DFT-PBEsol run on Sc₃AlN₄ (scandium aluminum nitride) [Pmmm], neutral vacancy on the Al sublattice, in-plane biaxial strain of +0.75%, (100) orientation (pseudocubic {110}), 32-atom simulation cell, elemental phases as reference finished: formation energy = 7.37 eV
DFT-PBEsol run on Sc-Pt-Zn compound Sc₂PtZn, (110) thin film, ≈9-Å-thick layer finished: work function = 3.71 eV
DFT-r2SCAN run on Hf2Ti4C3N3 [Cm], neutral Hf vacancy (next to 2 C and 4 N), 36-atom cell finished: mean outward shift of the defect site's first shell of neighbours = 0.080 Å, largest shift of a host atom = 0.142 Å
DFT-PBEsol run on In₅N₂P₂As [I4̄m2], (100) slab, film thickness 7.9 Å finished: mean distance to the nearest neighbour = 2.303 Å, distance between the film's outermost nuclei = 7.379 Å, shortest distance between two atoms = 2.121 Å
DFT-HSE06 run on Zn2CdHg3Te6 [Cm], (010) surface, 13.4 Å film finished: electron affinity = 3.98 eV
DFT-PBE run on Cs₄IBr₃ [Im3̄m] finished: density = 4.164 g/cm³, mean distance to the nearest neighbour = 3.875 Å, lattice constant a = 8.948 Å, mean distance from Br to its 8 nearest neighbours = 3.875 Å, mean distance from I to its 8 nearest neighbours = 3.875 Å
DFT-r2SCAN run on D022 VNi₃, (100) slab, film thickness 3.5 Å finished: surface energy = 2.91 J/m2
HSE06@PBE run on InBiSb₂Se₂Te₄ [Pm] finished: computed band gap = 0.42 eV
DFT-PBEsol run on CdZnS₂ (cadmium zinc sulfide) [P3m1], S-site As (site 1 of 6), x_As = 16.7% finished: lattice constant a = 3.922 Å, lattice constant c = 20.06 Å, mean distance from the doped site to its 4 nearest neighbours = 2.472 Å, change in volume per atom = 2.036 %
DFT (LDA) run on Cd4SO3 [Pm-3m] finished: volume = 14.0 Å³/atom
rev-vdW-DF2 run on GeCrTe3 [R-3], sheet, 1 layer finished: largest spin moment on one atom = 3.010 μB
SevenNet-0 (machine-learned potential) run on Sr₄Al₂TaNbO₁₂ [I4/mmm] finished: volume = 12.4 Å³/atom
HSE06@PBE run on sphalerite zinc selenide finished: computed widest gap near the Fermi level = 2.386 eV, computed gap between filled and empty levels = 2.386 eV; vs observed: band gap = 2.67 eV (zincblende)
DFT-PBE run on HfTiC2 [R-3m], (11-20) surface, 9.6 Å film finished: mean distance to the nearest neighbour = 2.125 Å, distance between the film's outermost nuclei = 7.852 Å, shortest distance between two atoms = 2.040 Å
DFT-PBE run on In3PAsSb [Imm2], (100) surface, 6.6 Å film finished: mean distance to the nearest neighbour = 2.666 Å, distance between the film's outermost nuclei = 5.248 Å, shortest distance between two atoms = 2.588 Å
B3LYP run on MgCdCr4Se8 [F-43m] finished: net magnetic moment = 0.86 μB/atom